Simulation summary

| Crystal | Symmetry | System | Functional | Result | experiment |
|---|---|---|---|---|---|
| CuScO3 | R3c | - | r²SCAN+U | computed smallest direct band-gap energy Eg,dir 1.33 eV | - |
| zinc-blende CoO | - | - | r²SCAN linear response | spin-wave bandwidth (linear response) 65 meV; Curie-Weiss temperature from linear response -568 K; linear-response magnon speed 19.0 km/s; mean-field T_N from linear-response exchange constants 159 K | CoO (MgO type, Fm-3m): Curie-Weiss temperature -330 K |
| monoclinic Cu2ZrO4 | P2 | - | r2SCAN | volume per atom 10.9 A^3/atom | - |
| BaMg2Sb2 | P-3m1 | (01-12) surface | r2SCAN | E_surf 0.57 J m⁻² | - |
| YAg2ScO4 | Pbcm | - | PET-MAD, harmonic, on a structure that the potential relaxed and DFT didn't | minimum optical mode frequency at Γ from a machine-learning force field (MLFF, imaginary modes negative) 32 1/cm; highest Γ-point phonon frequency without LO-TO splitting (machine-learning potential) 666 1/cm; lowest phonon frequency at cell-doubling wavevectors from a machine-learning potential (negative if imaginary) 19 1/cm; MLIP minimum phonon frequency ω_min (negative if imaginary, otherwise 0) 0 1/cm; highest phonon wavenumber calculated with a machine-learning force field 666 1/cm; average vibrational frequency calculated with a machine-learned force field 295 1/cm | - |
| triclinic Sc2ZrSiP2S12 | P-1 | - | r²SCAN+rVV10 | volume per atom 22.1 A^3/atom | - |
| monoclinic GdAsO3 | Cm | - | r2SCAN | shear modulus 30 GPa; elastic modulus (E) 75 GPa | - |
| tetragonal MnCoIrSi | P4/nmm | - | r2SCAN | bulk modulus B0 248 GPa | - |
| triclinic TlYNbO2 | P1 | - | r2SCAN | volume per atom 18.2 A^3/atom | - |
| orthorhombic SrNi4Si | Cmmm | - | r2SCAN | computed E_gap 0.00 eV | - |
| hexagonal GdTaB4 | P6/mmm | compare: mixture | BEEF-vdW | DFT formation energy E_form (BEEF-vdW) -0.703 eV atom⁻¹; standard deviation σ_BEEF of the formation energy E_f 0.092 eV atom⁻¹; uncertainty in the energy above the competing-phase mixture 36 meV/atom; ensemble probability of stability against decomposition into its competing phases 89 % | - |
| α-NbO2 | I4_1/a | spin polarization neglected | r²SCAN+rVV10 | mass per unit volume 5.92 g/cc; cohesive energy of the solid 6.99 eV atom⁻¹ | NbO2 (tetragonal, I41/a): density 5.9 g/cm³ (theoretical density), cohesive energy 6.9272 eV per atom (0 K) |
| FePdPt | Cmmm | - | r²SCAN with spin-orbit coupling in second variation | orbital contribution μL to the moment of the most magnetic atom in r²SCAN 0.055 μB | - |
| monoclinic Ru3O8 | P2_1/c | element: O | r²SCAN, initial state alone | mean initial-state EB(O 1s) 528.87 eV; span of 1s core-level energies over all oxygen sites without final-state effects 0.43 eV | - |
| BaMn2P2 | I4/mmm | - | HSE06 | computed smallest direct band-gap energy Eg,dir 1.19 eV | - |
| monoclinic ZnNi2ZrO5 | Pc | - | r²SCAN+U | largest site-resolved magnetic moment 1.68 μB; μ_0M_s 0.00 T; lowest energy among non-FM spin configurations, referenced to FM -80 meV per magnetic atom | - |
| orthorhombic Y2Fe3Si4 | Ibam | - | r2SCAN | largest site-resolved magnetic moment 1.59 μB; μ_0M_s 0.05 T; absolute spin polarisation at the Fermi level 7 %; lowest energy among non-FM spin configurations, referenced to FM -37 meV per magnetic atom | - |
| KBaHgSb | P4/nmm | - | r2SCAN | net magnetization 0.00 μB per atom | - |
| tetragonal Mn2CuZn | P4mm | - | r2SCAN | shear modulus 43 GPa; elastic modulus (E) 113 GPa | - |
| tetragonal MnCoAl2 | P4/mmm | (110) surface | r2SCAN | E_surf 1.98 J m⁻² | - |
| monoclinic Ga2AlSbSe3 | Cm | - | r²SCAN+rVV10 | ΔHf -0.58 eV atom⁻¹ | - |
| orthorhombic LiAlH4 | Pban | - | r2SCAN | computed E_gap 3.54 eV | - |
| trigonal MgSiF6 | P-31c | - | G0W0@r²SCAN | computed minimum direct gap minus fundamental gap from G0W0, excluding exciton binding 0.04 eV | - |
| tetragonal KBaSr4Ti4V2N12 | P4mm | - | r2SCAN | largest site-resolved magnetic moment 0.41 μB; μ_0M_s 0.00 T; absolute spin polarisation at the Fermi level 0.00 %; lowest energy among non-FM spin configurations, referenced to FM -43.7 meV per magnetic atom | - |